DFT results

When atomic N adsorbed on α-quartz SiO2(0001) with 9.7 geminal silanols per nm² (adsorbate loading of 0.70 per nm²) is calculated with r2SCAN+rVV10 (remark: this method missed its lab check; at best metastable, as a reacted form is lower in r2SCAN+rVV10), the adsorption energy, defined as E(adsorbate/surface) − E(surface) − E(free adsorbate) is -0.12 eV and the adsorption energy relative to ½ N2 is 4.67 eV. When an O atom (bonded to 2 Ga and 1 Zn; 3.38 Å from the defect) at an O vacancy holding one H (charge +1; as H on metal; the missing O was bonded to 1 Ga and 3 Zn; nearest metals Ga at 1.9 Å, Zn at 2.1 Å, Zn at 2.7 Å, Zn at 3.3 Å and Zn at 3.4 Å) in InGaZnO4 (amorphous, low density, 5.53 g/cm³) is calculated with HSE06 on r2SCAN geometries (remark: such values missed their lab check; a learned potential made the glass), the C_Q (e²qQ/h) of ¹⁷O is 5.58 MHz.